{"compound": "short-circuited LaNiO₃(001)/wurtzite AlN(0001)/LaNiO₃(001) capacitor with NiO₂-terminated electrodes", "system": "8 cation planes thick, cubic perovskite LaNiO3 strained to fit the film, single domain, at the interface that the polarization points away from", "method": "r²SCAN+rVV10", "remark": "not checked against measurements; an electrode reconstructed; an interface reacted", "distance from the film's outermost cations to the electrode's first plane [Å]": 2.02, "buckling of the electrode's first plane [Å]": 3.31, "Bader charge of the nearer half of the electrode [e/nm²]": -9.71, "mean Bader charge of the film's outermost N [e]": -1.06, "greatest height of the film's N beyond its outermost cations [Å]": 3.02}
{"compound": "C", "space_group": "Fd-3m", "system": "interstitial H next to interstitial H, charge 0", "method": "DFT (r2SCAN)", "remark": "such values missed their lab check", "initial-state C 1s binding-energy shift from the perfect crystal (mean over 3 atoms 3.7 Å from the defect's centre) [eV]": -0.16}
{"compound": "the gas-phase abstraction TaF5 + SiCl3 → TaF4 + SiCl3F", "method": "CCSD(T)//ωB97X-D3(BJ)", "remark": "the same calculation in ωB97M-V missed its lab check on transition metals' reaction enthalpies; strong spin-orbit coupling is left out", "reaction enthalpy at 298 K [kJ/mol]": -67.4}
{"compound": "gaseous RhCl4⁺", "system": "cation of: rhodium tetrachloride", "method": "ωB97M-V//ωB97X-D3(BJ)", "ground-state spin multiplicity": 1}
{"compound": "OH-terminated amorphous Al₂O₃ (7.2 OH nm⁻²)", "system": "surface Al atom (bonded to 5 O, and to O of the adsorbate; 2.0 Å below the adsorbate-free surface's top heavy atom) beside intact adsorbed butanal, coverage 0.90 per nm²", "method": "r²SCAN ΔSCF on r²SCAN+rVV10 geometries", "remark": "one small patch, and a learned potential made the glass; the surface is metastable, as it has a lower form; its calibration, in a metal, may not carry over", "core-level Al 2p3/2 binding energy (from the vacuum level of the adsorbate-free surface, calibrated to one measured line) [eV]": 79.84}
{"compound": "the second transition state in the aqueous oxidation of the Si-Si bond of Si(OSiH3)2(SiH3)-SiH3 (a cluster model of silicon under its native oxide) by peracetic acid", "system": "3 further explicit waters, etchant at 1 mol/L, multistep oxidation; at this point: Si-O forms, Si-Si breaks and O-O breaks", "method": "ωB97M-V/SMD//B3LYP-D4", "Si-Si Wiberg bond order (bond to the leaving group)": 0.73, "intrinsic atomic orbital charge on the central Si [e]": 1.16, "intrinsic atomic orbital charge on the leaving Si [e]": 0.33}
{"compound": "t-HfO₂ (101) slab in vacuum (P42/nmc, 5 cation layers)", "system": "indexed on a 3.6 × 3.6 × 5.2 Å cell, at -1.5% biaxial strain, bare", "method": "r²SCAN+rVV10", "remark": "not checked against measurements", "surface energy (mean of both faces, relative to the equally strained crystal) [J/m²]": 1.4, "energy relative to the bulk monoclinic (P21/c) phase without strain [meV per cation]": 526.4, "energy of the equally strained crystal that it was cut from relative to the bulk monoclinic (P21/c) phase without strain [meV per cation]": 136.8, "magnitude of the difference between its faces' vacuum levels [eV]": 0.00}
{"compound": "Mo(NH₂)F₂* → Mo(NH)F₂* + H* on the Mo/N-terminated β-Mo₂N(001) surface", "method": "RPBE//rev-vdW-DF2", "activation barrier from the adsorbed reactant [eV]": 1.14}
{"compound": "ordered Hf₀.₅Zr₀.₅O₂", "space_group": "P1̄, triclinic", "system": "H interstitial (Hᵢ), an ordered alloy, with the pure elements as reservoirs", "method": "rev-vdW-DF2 with HSE06 band edges", "remark": "a lower state may be missing; not checked against measurements", "formation energy with Fermi level in mid gap [eV]": 0.16, "most stable charge with Fermi level in mid gap [e]": 1}
{"compound": "β-Ga2O3", "space_group": "C2/m", "system": "W on Ga's site, on the Ga site with 6 O neighbours at a mean 2.00 Å, net spin 0 μB at charge +3 and 1 μB at charge +2", "method": "HISS", "remark": "from an extrapolated curve; such barriers missed their lab check, and real ones can be far lower", "classical capture barrier from the configuration-coordinate curves (electron capture at charge +3) [eV]": 0.66}
{"compound": "Si–Si bond cleavage by water in the Si cluster model SiH(SiH₃)(OH)-SiH₃ in the aqueous phase", "system": "3 further explicit waters, in pure water, associative path", "method": "ωB97M-V/SMD//B3LYP-D4", "remark": "this method missed its lab check", "Gibbs energy of the reactant complex relative to the separated reactants (25 °C) [kJ/mol]": 13.5, "Gibbs energy of the first intermediate relative to the separated reactants (adduct, 25 °C) [kJ/mol]": 95.2, "Gibbs energy of the second transition state relative to the separated reactants (Si-Si breaks, 25 °C) [kJ/mol]": 100.0, "Gibbs energy of the second intermediate relative to the separated reactants (with the bond broken and a new group on the center, 25 °C) [kJ/mol]": 83.2, "Gibbs energy of the third transition state relative to the separated reactants (H transfer, 25 °C) [kJ/mol]": 90.1, "Gibbs energy of the product complex relative to the separated reactants (25 °C) [kJ/mol]": -85.7}
{"compound": "single Mo adatom on the Rh(100) surface", "method": "transition-state theory on PBEsol with r²SCAN+rVV10's prefactor", "remark": "the same calculation in r2SCAN+rVV10 missed its lab check on barriers; the prefactor is assumed, and may be tenfold off", "rate per path of exchange with a surface atom (25 °C) [s⁻¹]": 2.3e-05, "rate per path of exchange with a surface atom (100 °C) [s⁻¹]": 0.065, "rate per path of exchange with a surface atom (250 °C) [s⁻¹]": 560, "rate per path of exchange with a surface atom (400 °C) [s⁻¹]": 86000}
{"compound": "amorphous phase of InGaZnO₄ (3 K/ps quench)", "system": "Zn atom (bonded to 4 O; 2.80 Å from the defect) at an O vacancy (charge +2; the missing O was bonded to 3 In; nearest metals In at 2.2 Å, In at 2.3 Å, In at 2.4 Å, Zn at 2.8 Å and Ga at 3.4 Å)", "method": "DFT (r2SCAN)", "remark": "such values missed their lab check; a learned potential made the glass; includes a lasting rearrangement of the glass", "quadrupole coupling C_Q of ⁶⁷Zn [MHz]": 18.8, "field-gradient asymmetry η": 0.79}
{"compound": "Ba-doped monoclinic HfO₂ (P21/c) with Ba on 3.12% of cation sites and charge-compensating vacancies on 1.56% of O sites", "system": "clamped to the polar phase's (111) plane at 0% biaxial strain, in its own lowest orientation, one quasi-random Hf31BaO63 cell", "method": "DFT (r2SCAN)", "remark": "not checked against measurements; the monoclinic phase is strongly distorted", "mean static permittivity (at fixed strain)": 24.6, "static permittivity normal to the film (at fixed strain, with its long axis at about 55° to the film's normal, its twofold axis at about 55° to the film's normal and the normal within its acute angle)": 20.3, "mean optical permittivity": 4.50, "lowest principal static permittivity (at fixed strain)": 16.1, "middle principal static permittivity (at fixed strain)": 22.7, "highest principal static permittivity (at fixed strain)": 34.9}
{"compound": "InLu₂Ni₂", "space_group": "Cmmm, orthorhombic", "system": "r2SCAN structure, axes c < a < b", "method": "LAK + Boltzmann transport with a constant mean free path", "remark": "the same calculation in r2SCAN missed its lab check; a component's sign depends on the scattering that is assumed; so anisotropic that a polycrystal's value can lie far from the mean", "ordinary weak-field Hall coefficient at 295 K (negative if electron-like) (field along a) [×10⁻¹⁰ m³/C]": -4.08, "ordinary weak-field Hall coefficient at 295 K (negative if electron-like) (field along b) [×10⁻¹⁰ m³/C]": 0.250, "ordinary weak-field Hall coefficient at 295 K (negative if electron-like) (field along c) [×10⁻¹⁰ m³/C]": 0.231, "ordinary weak-field Hall coefficient at 295 K (negative if electron-like) (averaged over directions) [×10⁻¹⁰ m³/C]": -1.20}
{"compound": "gaseous NbH", "system": "name: niobium monohydride", "method": "binary-encounter-Bethe (BEB) theory on Hartree-Fock orbitals with an ωB97M-V threshold", "remark": "not checked against measurements; Hartree-Fock's electronic state may differ from DFT's", "electron-impact ionization rate coefficient (Maxwellian electrons, kT = 2 eV) [m³/s]": 1.1e-15, "electron-impact ionization rate coefficient (Maxwellian electrons, kT = 3 eV) [m³/s]": 5.3e-15, "electron-impact ionization rate coefficient (Maxwellian electrons, kT = 5 eV) [m³/s]": 2.2e-14, "electron-impact ionization rate coefficient (Maxwellian electrons, kT = 10 eV) [m³/s]": 7.6e-14}
{"compound": "interstitial H in amorphous In-Ga-Zn oxide (In:Ga:Zn = 4:1:1)", "system": "174-atom sample no. 7, Fermi level at the conduction band minimum, against ½H2", "method": "DD-PBE0", "remark": "a learned potential made the glass; the activation energy is too high, to judge by measurements; corrected for the glass's own relaxation", "lowest formation energy plus long-range migration barrier (charge +1) [eV]": 0.21}
{"compound": "single missing O atom in a stack of amorphous SiO₂ between two TaN(001) electrodes with 4.0 further O atoms per nm²", "system": "3.9 Å from the electrode's outer plane at interface 2, in the amorphous SiO2, at a site bonded to 2 Si, 8.0×10¹³ per cm²", "method": "hybrid DFT (HSE06)", "remark": "one site in one model; only its sign was checked against measurements", "shift of the electron barrier (positive if the effective work function rises) [eV]": -0.15}
{"compound": "clean molybdenum (110) surface", "system": "reaction C3H7Si* → C3H7* + Si* at a full inhibitor layer of trichloro(propyl)silane (bound by Si(nPr)Cl3 → SiC3H7* + 3 Cl*; 2.0 per nm²), 1.54 nm² cell", "method": "transition-state theory on r²SCAN+rVV10", "remark": "this method missed its lab check on layers' densities and losses; other bonds change too", "Arrhenius activation energy of the forward reaction (250 °C) [eV]": 2.01, "log10 of the prefactor of the forward reaction in s⁻¹ (250 °C)": 13.3, "log10 of the rate constant of the forward reaction in s⁻¹ (250 °C)": -6.0, "log10 of the forward rate per site in s⁻¹, ignoring the reverse reaction (250 °C)": -6.0}
{"compound": "bare, unpassivated (001) surface of the C54 polymorph of TiSi₂", "system": "surface Si atom (bonded to 3 Si and 4 Ti, and to C of the adsorbate; 0.1 Å above the adsorbate-free surface's top heavy atom; one of 2 alike) beside intact adsorbed thiophene, coverage 0.64 per nm²", "method": "r²SCAN on r²SCAN+rVV10 geometries", "remark": "the thin slab distorts; the surface is metastable, as it has a lower form", "Bader charge of Si (ground state) [e]": 0.17, "Bader charge of Si (with the core hole, counting its charge) [e]": -0.53}
{"compound": "amorphous Al₂O₃ with an amorphous ZrO₂ overlayer", "system": "mean line of the regular Zr atoms inside the amorphous ZrO2 in a stack", "method": "PBEsol ΔSCF on HSE06 geometries", "remark": "one small model of the interface", "difference of the Zr 3d binding energy from that of gaseous ZrF4 (the solid's counted from the valence band maximum of amorphous ZrO2, and the gas's from the vacuum level) [eV]": -10.84}
{"compound": "gas-phase reaction HfI4 + SiF(OH)(OSiH3)2 → Hf(OSiF(OSiH3)2)I3 + HI", "system": "second reactant: a molecular model of a silanol beside a fluoride; surface modeled: silica", "method": "transition-state theory with Eckart tunneling on ωB97M-V//ωB97X-D3(BJ)", "remark": "not checked against measurements; another of the model's groups binds in the highest saddle, which may lie too low", "log10 of the reaction probability per collision (100 °C, high-pressure limit)": -7.0, "log10 of the reaction probability per collision (200 °C, high-pressure limit)": -7.1, "log10 of the reaction probability per collision (300 °C, high-pressure limit)": -7.1, "log10 of the reaction probability per collision (400 °C, high-pressure limit)": -7.1}
{"compound": "PF₂(a) → PF(a) + F(a) on IrAl(110)-Al/Ir", "method": "rev-vdW-DF2", "remark": "the saddle has no imaginary mode on a rigid slab; an earlier saddle may be higher", "P-F distance in the transition state (breaking bond) [Å]": 3.06, "net Bader charge on the adsorbate in the transition state [e]": -1.37, "zero-point correction to the forward barrier [eV]": -0.06}
{"compound": "the reaction Si(CH3)3(OC(CH3)(CHC(CH3)(O)))* → acac* + Si(CH3)3* on Ir(111)", "system": "acac: acetylacetonate", "method": "rev-vdW-DF2", "remark": "not checked against measurements", "reaction energy (each species adsorbed separately) [eV]": -0.03}
{"compound": "C substituting for one W atom at a depth of 4.6 Å in W(100)", "system": "C relaxes off the site", "method": "rev-vdW-DF2", "remark": "this method missed its lab check on pure metals", "substitution energy (C taken from gaseous CH4 minus 2 H2, W returned to solid W) [eV]": 4.04}
{"compound": "the gas-phase dissociative ionization e⁻ + GePhCl3 → GeCl3 + Ph⁺ + 2 e⁻", "method": "ωB97M-V//ωB97X-D3(BJ)", "remark": "not checked against measurements", "thermochemical threshold energy at 0 K [eV]": 11.81}
{"compound": "bare NiSi(010), in the setting Pnma, whose b is the shortest axis", "system": "Cl atom (bonded to Si of the surface) of reacted MoOCl4 (split into Cl3MoO (on Ni and Si) and Cl (on Si)), coverage 0.89 per nm²", "method": "RPBE ΔSCF on r²SCAN+rVV10 geometries", "remark": "its lab check passed, but had no case like this; the thin slab distorts; the surface is metastable, as it has a lower form; other products may be lower", "core-level Cl 2p3/2 binding energy (from the Fermi level, calibrated to one measured line) [eV]": 198.41}
{"compound": "surface reaction CHCHCC_ads → CHCC_ads + CH_ads over Ru(101̄5)", "method": "rev-vdW-DF2", "C-C distance in the transition state (breaking bond) [Å]": 2.48, "magnitude of the transition state's imaginary frequency (rigid slab) [cm-1]": 203, "net Bader charge on the adsorbate in the transition state [e]": -1.20, "zero-point correction to the forward barrier [eV]": -0.10}
{"compound": "the gas-phase dissociation LaHEt2 → LaHEt + C2H5", "method": "CCSD(T)//ωB97X-D3(BJ)", "remark": "not checked against measurements", "bond dissociation energy at 0 K [eV]": 2.68}
{"compound": "amorphous mixed oxide of indium, gallium and zinc in the atomic proportions 2:2:1", "system": "O atom (bonded to 2 In and 1 Ga; 3.82 Å from the defect) at interstitial H (charge +1; as a hydroxyl; nearest metals Ga at 2.4 Å, In at 2.5 Å, Ga at 2.7 Å, Ga at 2.8 Å and In at 3.2 Å)", "method": "HSE06 on r²SCAN geometries", "remark": "such values missed their lab check; a learned potential made the glass", "quadrupole coupling C_Q of ¹⁷O [MHz]": 4.63}
{"compound": "GaN", "system": "defect pair of Ge replacing Ga and F replacing N (GeGa–FN), charge +1", "method": "DFT (r2SCAN)", "remark": "such values missed their lab check", "initial-state N 1s binding-energy shift from the perfect crystal (mean over 2 atoms 2.8 Å from the defect's centre) [eV]": 0.49, "initial-state N 1s binding-energy shift from the perfect crystal (one atom 2.9 Å from the defect's centre) [eV]": 0.41, "initial-state N 1s binding-energy shift from the perfect crystal (one atom 3.1 Å from the defect's centre) [eV]": 0.63, "initial-state N 1s binding-energy shift from the perfect crystal (mean over 4 atoms 3.2 Å from the defect's centre) [eV]": 0.61, "initial-state N 1s binding-energy shift from the perfect crystal (mean over 2 atoms 3.5 Å from the defect's centre) [eV]": 0.44, "initial-state N 1s binding-energy shift from the perfect crystal (mean over 2 atoms 3.7 Å from the defect's centre) [eV]": 0.34}
{"compound": "Ge(111), with one Cl on each top Ge atom", "system": "etch step (*Ge)3GeCl + H2O(g) → (*Ge)2GeCl(OH) + *GeH (H2O breaking the Ge-Ge back bond), 1.25 nm² cell", "method": "r²SCAN+rVV10", "Ge-O distance at the transition state (a bond that the reaction forms) [Å]": 1.84, "Ge-H distance at the transition state (a bond that the reaction forms) [Å]": 1.64, "O-H distance at the transition state (a bond that the reaction breaks) [Å]": 1.35, "Ge-Ge distance at the transition state (a bond that the reaction breaks) [Å]": 3.46, "lower bound on the transition state's imaginary frequency [cm-1]": 728}